First-principles data

Q: What does DFT (PBEsol) give for orthorhombic Ni$_{3}$Ag$_{5}$ in Cmmm (ferromagnetically ordered)?
A: The near-Fermi-level density of states (DOS, window half-width ≈ 0.4 eV) is 1.234 states/eV per atom and the max. atomic spin moment m$_{s}$ is 0.259 μ_B.

Task: estimate the DFT (r2SCAN) result for tetragonal Zr$_{3}$W$_{2}$ in I4/mmm (+1.6% [001] uniaxial strain).
Answer: lattice parameter along the a axis 3.367 Å, unit cell dimension c 17.55 Å, mass density 10.70 g/cm^3, mean NN distance 2.853 Å, minimum first-shell coordination distance d$_{min}$ of W 2.828 Å and longest center-to-vertex distance in the W coordination polyhedron 2.954 Å

Task: estimate the hybrid DFT (HSE06) result for CsCl-type PdIn.
Answer: C$_{44}$ 56.61 GPa, Poisson's ratio (Hill) 0.369, longitudinal sound speed in the polycrystalline material 4.105 km/s, polycrystalline shear wave velocity 1.871 km/s and elastic Debye temperature θ$_{D}$ 241.8 K

Q: What does DFT (LDA) give for tetragonal Ta$_{5}$Mn$_{4}$Ni in P4/mmm?
A: The volume is 13.6 A^3/atom.

Q: What does DFT (r2SCAN) give for rhombohedral SrLaPSe in R3m?
A: The reciprocal of the direction-averaged inverse hole effective mass is 0.702 mₑ.

Q: What does rVV10 give for triclinic C$_{6}$H$_{18}$N$_{8}$O$_{6}$S$_{2}$ in P$\bar{1}$ (remark: doubtful: the cell isn't fully relaxed)?
A: The calculated band gap E$_{g}$ is 2.81 eV.

Q: What does PBEsol+DMFT give for cubic perovskite SrFeO3 in Pm-3m (+1% biaxial strain in the (111) plane)?
A: The max. long-lived d moment (PM state) is 3.729 μ_B and the largest instantaneous d-shell magnetic moment is 3.893 μ_B.

Q: What does PET-OMAD-S (machine-learned potential) give for Ti4TaC5 in I4/m (remark: without LO-TO splitting)?
A: The highest optical phonon frequency at Γ is 696 1/cm.